Calculated properties

Compound  System  Theory  Mo–Br bond distance in the adsorbate [Å]  Longest Mo–O bond in the adsorbed species [Å]
MoO$_{2}$Br$_{2}$ on Mo(110) with 23.2 preadsorbed B atoms per nm²  supercell area of 1.12 nm²  rev-vdW-DF2  2.40  1.70